Computed values

## Sn3TeS8 (space group R-3m)
r2SCAN+rVV10 results
occupation n_5s per Sn atom: 1.2
normalized first moment of the occupied Sn 5s projected density of states about the VBM: -8.37 eV
occupation n_5p per Sn atom: 2.0
occupation n_5s per Te atom: 2.0
normalized first moment of the occupied Te 5s projected density of states about the VBM: -11.14 eV
occupation n_5p per Te atom: 3.0

## Zn2GaAl6 (space group C2/m, monoclinic)
r²SCAN results
occupation n_3d per Zn atom: 9.9
occupied Zn 3d band center relative to the Fermi level: -7.90 eV
occupation n_4s per Ga atom: 1.2
occupied Ga 4s band center relative to the Fermi level: -6.10 eV
occupation n_4p per Ga atom: 2.3
occupied Ga 4p band center relative to the Fermi level: -4.04 eV

## Sr2Au3Zn5 (space group Ibam, orthorhombic)
r²SCAN results
occupation n_5d per Au atom: 9.8
occupied Au 5d band center relative to the Fermi level: -4.85 eV
occupation n_3d per Zn atom: 10
occupied Zn 3d band center relative to the Fermi level: -7.50 eV

## Zr3Se2 (space group I4/mmm)
r2SCAN+rVV10 results
occupation n_4d per Zr atom: 3.1
occupied Zr 4d band center relative to the Fermi level: -1.94 eV
occupation n_4p per Se atom: 4.5
occupied Se 4p band center relative to the Fermi level: -4.46 eV